DFT results

Ga2TeS2 (I41md)
functional: r²SCAN
calculated band gap: 2.47 eV

DyNiC2 (Amm2)
functional: r²SCAN
remark: 4f moments left out
magnetic moment: 0.00 μB/atom

Cs3Mg(PH2)2(PO4) (P-1)
functional: r²SCAN
density: 2.87 g/cm³
energy above competing phases: 12 meV/atom
cohesive energy: 3.77 eV/atom

K5AlO4 (I222)
functional: r²SCAN
density: 2.48 g/cm³
cohesive energy: 3.77 eV/atom

Na2ErCl4F (Immm)
functional: r²SCAN
volume: 27.7 Å³/atom

Dy2NiCu2Ge5 (P4mm)
functional: r²SCAN
density: 8.41 g/cm³
energy above competing phases: 121 meV/atom
states at Fermi level: 0.20 per eV per atom

Sb in a dilute Ir–Sb alloy at 745 °C and −0.3 GPa
functional: LDA
remark: positive pressure is hydrostatic tension
solute-vacancy binding energy: 0.523 eV
solute's relaxation volume: 4.91 Å³
attempt frequency: 2.29 THz
log10 of the solute's D in cm²/s: -20.28

ScInF6 (R-3)
functional: r2SCAN+rVV10
density: 4.06 g/cm³
energy above competing phases: 2 meV/atom
cohesive energy: 5.08 eV/atom

Li2CaO2 (P-3m1)
functional: BEEF-vdW
density: 2.63 g/cm³

NiRhSn4 (P4/mmm)
functional: r²SCAN
volume: 20.6 Å³/atom

SnO co-doped with 10^19.56 cm⁻³ Na and 10^19.4 cm⁻³ Pb and grown at 300 °C with an anion share of 1
functional: r2SCAN
log10 of the holes per cm³: 19.60
log10 of the solubility per cm³: 19.14
supersaturation: 0.0718 eV

NbIO6 (P21)
functional: r2SCAN+D4
density: 5.29 g/cm³
energy above competing phases: 73 meV/atom

Nb2CH2 (P-3m1), (0001) facet
functional: r²SCAN
work function: 4.08 eV

Li2PbF6 (P-31m)
functional: HSE
calculated band gap: 5.42 eV

HgZn2F6 (Pnma), (100) facet
functional: HSE06, with the vacuum from r2SCAN+rVV10
ionisation energy by HSE06: 9.02 eV
electron affinity by HSE06: 4.75 eV

Gd2GeI2 (P-3m1)
functional: r2SCAN+rVV10
formation energy: -1.39 eV/atom